- NiCuGaAl (F-43m): GAM density of electronic states g(E) within roughly 0.2 eV on either side of the Fermi level 0.233 states/eV per atom, average Fermi velocity 10.41 10⁵ m/s, Voigt–Reuss–Hill shear modulus 65.00 GPa, Hill-averaged Young's modulus 167.7 GPa, elastic stiffness coefficient c11 164.3 GPa, elastic stiffness coefficient c12 117.2 GPa
- Ta4Nb3 (P6/mmm): LDA density of electronic states g(E) within roughly 0.2 eV on either side of the Fermi level 0.999 states/eV per atom
- η-AuSn4 (Ccce): rVV10 density of electronic states g(E) within roughly 0.2 eV on either side of the Fermi level 0.452 states/eV per atom
- CuAgPb2N2O2 (Pm): PBEsol density of electronic states g(E) within roughly 0.2 eV on either side of the Fermi level 0.199 states/eV per atom
- ordered Hf0.25Zr0.5Ti0.25N (Pmm2): HSE06 density of electronic states g(E) within roughly 0.2 eV on either side of the Fermi level 0.291 states/eV per atom
- BaSrCaFeO5 (Imm2), at 8 GPa: HSE06 (remark: doubtful: the cell isn't fully relaxed) density of electronic states g(E) within roughly 0.2 eV on either side of the Fermi level 0.075 states/eV per atom, spin polarisation of the electronic states near the Fermi level -54.92 %, largest local magnetic moment (spin contribution) 2.584 μB
- SbAuNiSn (P3m1): LDA density of electronic states g(E) within roughly 0.2 eV on either side of the Fermi level 0.410 states/eV per atom, average Fermi velocity 7.510 10⁵ m/s
- CaLaPd2As2 (P-3m1), +1.2% uniaxial strain parallel to [11-20]: r2SCAN+D3(BJ) density of electronic states g(E) within roughly 0.2 eV on either side of the Fermi level 0.270 states/eV per atom, E(ε) − E(0) 0.837 meV atom⁻¹, applied uniaxial stress (σ > 0 for tension) 1.232 GPa